Within r2SCAN0, an antimony-for-tellurium substitution (Sb_{Te}) (next to 1 Cd and 3 Mg) in ordered Cd₀.₅Mg₀.₅Te (#156) (substituted fraction x = 1/18) (remark: doubtful) is found to have a net spin moment of the cell of 1 μB.

A mercury-for-indium substitution (Hg_{In}) in wurtzite InN (#186) (substituted fraction x = 1/18) was studied in revPBE+D3(BJ) (remark: doubtful: the moment doesn't fit the electron count, so bands are partly filled on this k-mesh), where its net spin moment of the cell equals 0.845 μB and its largest spin moment on one atom equals 0.158 μB.

A nitrogen-for-oxygen substitution (N_{O}) (site 4 of 8) in ordered Mg₀.₂₅Zn₀.₇₅O (#6) (6.25% N-doped) was studied in WC (remark: doubtful: the moment doesn't fit the electron count, so bands are partly filled on this k-mesh), where its net spin moment of the cell equals 0.511 μB and its largest spin moment on one atom equals 0.253 μB.

Within PBEsol, a carbon-for-nitrogen substitution (C_{N}) (site 3 of 8) in V₃Ga₃N₈ (#6) (substituted fraction x = 1/16) is found to have a net spin moment of the cell of 0.999 μB and a largest spin moment on one atom of 0.289 μB.

A sulfur-for-nitrogen substitution (S_{N}) (site 3 of 3) in Al₅GaN₃P₃ (#8) (substituted fraction x = 1/9) was studied in PBEsol (remark: doubtful), where its net spin moment of the cell equals 0.085 μB and its largest spin moment on one atom equals 0.002 μB.

Within PBEsol+D3, a mercury-for-aluminum substitution (Hg_{Al}) (site 2 of 3) in AlBN₂ (#8) (substituted fraction x = 1/9) (remark: doubtful: the moment doesn't fit the electron count, so bands are partly filled on this k-mesh) is found to have a net spin moment of the cell of 0.502 μB and a largest spin moment on one atom of 0.142 μB.

Within vdW-DF2, a phosphorus-for-oxygen substitution (P_{O}) in tetragonal ZrO₂ (substituted fraction x = 1/16) is found to have a net spin moment of the cell of 1 μB and a largest spin moment on one atom of 0.441 μB.

Within PBEsol, an oxygen-for-phosphorus substitution (O_{P}) in B₃P₂N (#36) (substituted fraction x = 1/16) is found to have a net spin moment of the cell of 1 μB and a largest spin moment on one atom of 0.129 μB.